DFT results

[rev-vdW-DF2] pristine (111) facet of Pt, ordered monolayer of the amine C4H11N (R-NH2 → RNH2*, R = butyl), 3.75 × 10¹⁴ molecules/cm², 1 per cell (remark: this kind of calculation missed its lab check): monolayer thickness (from the uncoated surface's top atom to the molecules', not counting H) = 5.0 Å
[rev-vdW-DF2] pristine (110) facet of Ta, ordered monolayer of the phosphonic acid C11H23O3P (R-PO(OH)2 → RPO3H* + ½ H2, R = undec-10-enyl), 5.21 × 10¹⁴ molecules/cm², 2 per cell (remark: this kind of calculation missed its lab check): monolayer thickness (from the uncoated surface's top atom to the molecules', not counting H) = 16.2 Å
[rev-vdW-DF2] uncovered (110) surface of SnO2 with the rutile structure, ordered monolayer of the phosphonic acid C11H25O3P (R-PO(OH)2 → RPO3H* + H*, R = undecyl, H* on a surface anion), 2.33 × 10¹⁴ molecules/cm², 1 per cell (remark: this kind of calculation missed its lab check; sensitive to the slab's thickness; protons moved, so the layer isn't quite the equation's product): monolayer thickness (from the uncoated surface's top atom to the molecules', not counting H) = 8.1 Å
[rev-vdW-DF2] bare RuAl(110), ordered monolayer of the phosphonic acid C11H25O3P (R-PO(OH)2 → RPO3H* + ½ H2, R = undecyl), 3.99 molecules per nm², 1 per cell (remark: this kind of calculation missed its lab check; r2SCAN+rVV10's magnetism here may be an artefact): monolayer thickness (from the uncoated surface's top atom to the molecules', not counting H) = 12.7 Å